Computed values

A neutral In vacancy in InAsO4 [Cmcm] (36-atom cell) was studied in r2SCAN, where its maximum local spin moment equals 0.697 μB.
Within PBEsol, Ra₂Si (radium silicide) [Fm-3m] is found to have a density of electronic states g(E) within roughly 0.4 eV on either side of the Fermi level of 0.574 states/eV per atom.
Cs substituting for Ba (Cs_Ba) in BaHOI [Pnma] (dopant: Cs, 6.25%) was studied in r2SCAN, where its theoretical widest band gap in the vicinity of the Fermi level equals 4.702 eV and its theoretical energy gap between occupied and unoccupied states equals 0.000 eV.
Within rMGGAC, intermetallic MnAl₅ [P2₁/m] is found to have a density of electronic states g(E) within roughly 0.4 eV on either side of the Fermi level of 0.578 states/eV per atom.
A (110)-cut slab of intermetallic ZrAg₄ (t_film ≈ 14 Å, surface ∥ parent {210}_cubic) was studied in PBEsol, where its WF equals 4.6 eV.
intermetallic Sc₃VRu₄ [P4/mmm] was studied in PBEsol, where its C33 equals 301.7 GPa, its C44 equals 63.32 GPa, its ν_VRH equals 0.308, its longitudinal sound velocity vl (polycrystalline) equals 5.936 km s⁻¹, its polycrystalline shear wave velocity equals 3.125 km s⁻¹ and its Debye temperature from elastic constants equals 420.5 K.
In₃Ga₃P₂Sb₄ [C222] was studied in r2SCAN, where its V/N equals 29 A^3/atom.
Within SevenNet-0 (machine-learned potential), neutral antisite Cu on the Zn sublattice (Cu_Zn) in Sr₂CuZn₂Sb₃ (strontium copper zinc antimonide) [P6₃/mmc] (pure-element reservoirs, 48-atom supercell) is found to have a formation energy of 0.4 eV.